Computed values

When CrVS4 [P-6m2] is calculated with r2SCAN+rVV10, the phonon free energy at 50 K is 52 meV/atom, the phonon free energy at 100 K is 50 meV/atom, the phonon free energy at 200 K is 41 meV/atom, the phonon free energy at 298 K is 23 meV/atom, the phonon free energy at 600 K is -73 meV/atom and the phonon free energy at 1000 K is -257 meV/atom.
We ran DFT (r2SCAN) on double perovskite La2MgTiO6 and found that its phonon free energy at 50 K is 61 meV/atom, its phonon free energy at 100 K is 60 meV/atom, its phonon free energy at 200 K is 50 meV/atom, its phonon free energy at 298 K is 33 meV/atom, its phonon free energy at 600 K is -58 meV/atom and its phonon free energy at 1000 K is -234 meV/atom.
When NiMnS4 [C2/m] is calculated with r2SCAN+rVV10, the phonon free energy at 50 K is 46 meV/atom, the phonon free energy at 100 K is 44 meV/atom, the phonon free energy at 200 K is 33 meV/atom, the phonon free energy at 298 K is 12 meV/atom, the phonon free energy at 600 K is -91 meV/atom and the phonon free energy at 1000 K is -287 meV/atom.
We ran r2SCAN+U on Sr2FeAlO6 [P4/mmm, no. 123] and found that its phonon free energy at 50 K is 59 meV/atom, its phonon free energy at 100 K is 58 meV/atom, its phonon free energy at 200 K is 49 meV/atom, its phonon free energy at 298 K is 33 meV/atom, its phonon free energy at 600 K is -56 meV/atom and its phonon free energy at 1000 K is -230 meV/atom.